DFT results

Formula	Symmetry	Functional	Result
Mn3AuN	Pm-3m, No. 221	GGA-PBEsol	plasma energy (carriers by spin, majority) 3.0 eV; states at Fermi level (carriers by spin, majority) 0.27 per eV per atom; electron phonon coupling lambda (carriers by spin, majority) 0.60; transport electron phonon coupling (carriers by spin, majority) 0.57; plasma energy (carriers by spin, minority) 2.1 eV; electron phonon coupling lambda (carriers by spin, minority) 0.29
Cu7Ag	Fm-3m, No. 225	r²SCAN	plasma energy 8.7 eV; root mean square Fermi speed 1.12 ×10⁶ m/s; states of both spins at Fermi level 0.28 per eV per atom; electron phonon coupling lambda 0.14; transport electron phonon coupling 0.15; phonon energy below which half of the transport coupling lies 16 meV
MnNi7	Fm-3m, No. 225	GGA-PBEsol	plasma energy (carriers by spin, majority) 4.3 eV; states at Fermi level (carriers by spin, majority) 0.22 per eV per atom; electron phonon coupling lambda (carriers by spin, majority) 0.072; transport electron phonon coupling (carriers by spin, majority) 0.074; plasma energy (carriers by spin, minority) 3.4 eV; states at Fermi level (carriers by spin, minority) 0.92 per eV per atom
Y3Mg7Ru	P63/mmc, No. 194	r²SCAN	plasma energy 3.0 eV; root mean square Fermi speed 0.42 ×10⁶ m/s; states of both spins at Fermi level 0.50 per eV per atom; electron phonon coupling lambda 0.27; transport electron phonon coupling 0.27; phonon energy below which half of the transport coupling lies 16 meV
lanthanum nickel borocarbide	I4/mmm, No. 139	r²SCAN	plasma energy (a) 4.9 eV; plasma energy (c) 3.8 eV
Ti3Se2	I4/mmm, No. 139	r²SCAN	plasma energy 2.9 eV; root mean square Fermi speed 0.40 ×10⁶ m/s; coupling weighted logarithmic mean phonon energy 20 meV; coupling weighted root mean square phonon energy 23 meV; lambda times mean square phonon energy 130 meV²; phonon energy below which half of lambda lies 19 meV
Ag3Sn	Imm2, No. 44	r²SCAN	plasma energy (a) 7.3 eV; plasma energy (b) 7.0 eV; plasma energy (c) 7.4 eV
TbMn6Ge6	P6/mmm, No. 191	GGA-PBEsol	plasma energy (carriers by spin, each) 1.1 eV; states at Fermi level (carriers by spin, each) 0.17 per eV per atom; electron phonon coupling lambda (carriers by spin, each) 0.16; transport electron phonon coupling (carriers by spin, each) 0.15
Sc6Rh7Al16	Fm-3m, No. 225	r²SCAN	plasma energy 2.2 eV; root mean square Fermi speed 0.28 ×10⁶ m/s; states of both spins at Fermi level 0.36 per eV per atom; electron phonon coupling lambda 0.39; transport electron phonon coupling 0.39; phonon energy below which half of the transport coupling lies 15 meV
B2 nickel monoaluminide	-	r²SCAN	plasma energy 7.3 eV; root mean square Fermi speed 0.78 ×10⁶ m/s; states of both spins at Fermi level 0.39 per eV per atom; electron phonon coupling lambda 0.27; transport electron phonon coupling 0.32; phonon energy below which half of the transport coupling lies 19 meV
Sc3AsS2	Immm, No. 71	r²SCAN	plasma energy 5.3 eV; root mean square Fermi speed 0.67 ×10⁶ m/s; states of both spins at Fermi level 0.45 per eV per atom; electron phonon coupling lambda 0.42; transport electron phonon coupling 0.57; phonon energy below which half of the transport coupling lies 20 meV
Ti2GeN	P63/mmc, No. 194	r²SCAN	plasma energy 5.2 eV; root mean square Fermi speed 0.52 ×10⁶ m/s; states of both spins at Fermi level 0.48 per eV per atom; electron phonon coupling lambda 0.46; transport electron phonon coupling 0.52; phonon energy below which half of the transport coupling lies 28 meV